Simulation summary

Calculations on VSi5C6 (space group P-4m2) with revTPSS yield a density of states N(E) averaged over approximately E_F ± 0.4 eV of 0.178 states/eV per atom. With r2SCAN, we obtain for Zr2Mo5CrN8 (space group P2/m) (at a pressure of 3 GPa) a density of states N(E) averaged over approximately E_F ± 0.4 eV of 0.442 states/eV per atom. With LDA+U, we obtain for BaCu3Ru4O12 (space group Im-3) a density of states N(E) averaged over approximately E_F ± 0.4 eV of 0.788 states/eV per atom, a spin polarization near the Fermi level of 16.48 % and a largest local magnetic moment (spin contribution) of 0.342 μ_B. With r2SCAN+rVV10, we obtain for Pt2Re2SeTe7 (space group P3m1) a density of states N(E) averaged over approximately E_F ± 0.4 eV of 0.555 states/eV per atom. With PBEsol, we obtain for WNbAl10 (space group P312) (-3% uniaxial strain along [0001]) (remark: doubtful) a density of states N(E) averaged over approximately E_F ± 0.4 eV of 0.299 states/eV per atom. With PBE, we obtain for NiVTe4 (space group P21/m) (uniaxial strain ∥ [010]: +2.4%) a density of states N(E) averaged over approximately E_F ± 0.4 eV of 0.580 states/eV per atom. Calculations on Co2ZnSn (space group P4/mmm) (spin-restricted) with MS2 yield a density of states N(E) averaged over approximately E_F ± 0.4 eV of 0.606 states/eV per atom. With vdW-DF-cx, we obtain for TiHf2NbO8 (space group P2) (uniaxial strain ∥ [010]: +1.5%) (remark: doubtful: the average over energy may be far from the value at the Fermi level itself, and can even change the other way) a density of states N(E) averaged over approximately E_F ± 0.4 eV of 0.329 states/eV per atom and a spin polarization near the Fermi level of 50.69 %.